Crystal & Space group & measured & Method & C33 [GPa] & C44 [GPa] & C66 [GPa] \\
\hline
sodium nitrite & Imm2, no. 44 & - & RPBE & 44.1 & 10.6 & 8.4 \\
calcite calcium carbonate & - & C33 79.6 GPa (calcite, single crystal, 298 K), C44 35 GPa (calcite, single crystal), C66 43.3 GPa (calcite, single crystal) & MS2 & 86.3 & 34.7 & 47.6 \\